PET-MAD-S 1.6 (machine-learned potential) predicts that As2 In3 N1 in I-4m2 has a formation enthalpy of -0.13 eV per atom.

r²SCAN+D3(BJ) gives CuAsS2 in Pnma (remark: doubtful: it includes the strain energy of another functional's geometry) a formation enthalpy of -0.28 eV per atom.

DFT (PBEsol) predicts that Hf3 N6 Na2 Zr1 in Cm has a formation enthalpy of -1.52 eV per atom.

DFT-LDA gives CsRbLi3Br5 in Cm a formation enthalpy of -1.90 eV per atom.

mBEEF gives Pd1 Zn2 in P4/mmm (remark: doubtful: it includes the strain energy of another functional's geometry) a formation enthalpy of -0.40 eV per atom.

HSE06 hybrid DFT predicts that PtAu3 in P4/mmm has a formation enthalpy of 0.01 eV per atom.

PET-OMat-S (machine-learned potential) predicts that Al3 P2 Sb1 in I-4m2 has a formation enthalpy of -0.41 eV per atom.

HSE06 hybrid DFT predicts that Au1 B4 in R-3m has a formation enthalpy of 0.62 eV per atom.

MACE-MPA-0 (machine-learned potential) predicts that MoVSi in P4/nmm has a formation enthalpy of -0.42 eV per atom.

PET-OMAD-S (machine-learned potential) predicts that Br2 Cl4 S1 Tl2 in I4/mmm has a formation enthalpy of -0.57 eV per atom.

PET-OMAD-S (machine-learned potential) predicts that WNb2Mo5 in I4/mmm has a formation enthalpy of -0.07 eV per atom.

rVV10 gives Pd3 S2 Se3 Te1 in P3m1 a formation enthalpy of -0.26 eV per atom.